The complex formed by a native O interstitial and interstitial H (O(i)–H(i)) in α-Al2O3 (charge -1, atom: O with 4 Al at 1.82 to 1.99 Å and 3 O at 2.08 to 2.23 Å, part of the defect) was studied in r²SCAN ΔSCF (remark: such values missed their lab check), where its core-level O 1s binding-energy shift (relative to the perfect crystal) equals -1.91 eV, its initial-state part of the O 1s shift (relative to the perfect crystal) equals -1.98 eV and its final-state (screening) part of the O 1s shift (relative to the perfect crystal) equals 0.07 eV.
chlorine substituting for oxygen in amorphous indium gallium oxide with In:Ga = 2:1 (at an O site originally bonded to Ga at 1.85 Å, In at 2.17 Å, In at 2.18 Å, Ga at 2.23 Å) was studied in HSE06 (relaxed in HSE06) (remark: a learned potential made the glass; not checked against measurements; one site in one model), where its reaction energy of filling the O vacancy (negative if favourable) (from ½Cl2, charge 0 when empty and +1 when filled, Fermi level at the conduction band minimum) equals -1.71 eV and its reaction energy of filling the O vacancy (negative if favourable) (from ½Cl2, charge +2 when empty and +1 when filled, Fermi level at the conduction band minimum) equals -1.10 eV.